DFT results

The band of the bend of OH bonded to Ga and W (mixed with the W-F stretch of F bonded to W; the lower in wavenumber of 2 such; one mode per cell) at the reacting site before the step O-H* + O-WF5* → (O)2WF4* + HF (earlier: WF6 binds at O-H and loses F as HF) on amorphous InGaZnO4 with 6.9 OH per nm² (1.2 nm² cell) was studied in rev-vdW-DF2 (remark: such values missed their lab check in r2SCAN+rVV10; one small patch, and a learned potential made the glass), where its harmonic wavenumber equals 662 cm-1.